{"formula": "RaCeAgSe3", "sg": "Cmcm", "xc": "r2SCAN+rVV10", "average Bader charge of Ag [e]": 0.13, "average Bader charge of Ra [e]": 1.50, "average Bader charge of Ce [e]": 1.79, "average Bader charge of Se [e]": -1.14}